DFT results

Formula & Symmetry & Method & Reflectance (450 nm) [%] & Reflectance (550 nm) [%] & Reflectance (633 nm) [%] & Reflectance (650 nm) [%] \\
\hline
Ca2Mg7 & R-3m & DFT-r2SCAN & 74 & 76 & 78 & 78 \\
Ti5MoC6 & C2/m, #12 & DFT-r2SCAN & 48 & 46 & 43 & 43 \\
Ca2Pd4Ga3 & Cmce & DFT-r2SCAN & 49 & 59 & 63 & 64 \\
NiGa4 & Im-3m, #229 & DFT-r2SCAN & 59 & 78 & 70 & 70 \\
ScMgCu4In2 & P4/mmm, #123 & DFT-r2SCAN & 48 & 61 & 64 & 64 \\
Hf3Pt12Zn & P4/mmm, #123 & DFT-r2SCAN & 58 & 58 & 61 & 60 \\
RhIr & I4_1/amd, #141 & DFT-r2SCAN & 77 & 79 & 78 & 78 \\
Y2CoIrAl4 & Amm2, #38 & DFT-r2SCAN & 52 & 51 & 53 & 54 \\
IrCu2 & C2/m, #12 & DFT-r2SCAN & 61 & 61 & 61 & 62 \\
ScRh6Ge4 & P-6m2 & DFT-r2SCAN & 48 & 52 & 54 & 55 \\
Ca2Rh5GaSi2 & P4/mbm, #127 & DFT-r2SCAN & 43 & 52 & 52 & 52 \\
LaYBiTe & R3m, #160 & r2SCAN+rVV10 & 36 & 33 & 29 & 28 \\
ZnIn2Ga2 & P4/mbm, #127 & DFT-r2SCAN & 88 & 88 & 88 & 88 \\
La3NiPd2 & P2_1/m, #11 & DFT-r2SCAN & 48 & 54 & 57 & 57 \\
Mg2Pd3Al5 & Cmc21 & DFT-r2SCAN & 60 & 66 & 67 & 67 \\
ScNi3Ge2 & P6/mmm, #191 & DFT-r2SCAN & 48 & 47 & 45 & 45 \\